At the LDA level, Au substituting for Ag in AgCu2 (Fd-3m) (1 in 8) shows a density of electronic states g(E) within roughly 0.4 eV on either side of the Fermi level of 0.314 states/eV per atom.
At the LDA level, a neutral Ge vacancy (site 2 of 4) in SnGe7C2 (I-4m2) (50-atom cell) shows a density of electronic states g(E) within roughly 0.4 eV on either side of the Fermi level of 0.248 states/eV per atom.
According to HSE06, a zinc-on-cobalt substitution in Al$_4$PtCo$_2$Ru (C2/m, No. 12) (1 of 8 replaced) has a density of electronic states g(E) within roughly 0.4 eV on either side of the Fermi level of 0.202 states/eV per atom, an electron spin polarization in an energy window around E$_F$ of 7.46 %, a M$_{tot}$ per cell of 6.813 Bohr magnetons and a largest local magnetic moment (spin contribution) of 1.415 Bohr magnetons.
At the PBEsol level, Ag substituting for Pd (site 1 of 2) in D022 VPd3 (I4/mmm) (1 in 24) (remark: doubtful) shows a density of electronic states g(E) within roughly 0.4 eV on either side of the Fermi level of 0.834 states/eV per atom, an electron spin polarization in an energy window around E$_F$ of 12.64 %, a M$_{tot}$ per cell of 2.204 Bohr magnetons and a largest local magnetic moment (spin contribution) of 0.969 Bohr magnetons.